Crystal  Symmetry  Theory  Bulk modulus [GPa]
ordered InP0.5Sb0.5  C2/m  BEEF-vdW  50
Co4MnFe3  Im-3m  PET-OMat-S (machine-learned potential)  179
Zn2HfO4  C2/m  MACE-MPA-0 (machine-learned potential)  123
Nb6MoW2Pt3  Immm  PET-OMat-S (machine-learned potential)  211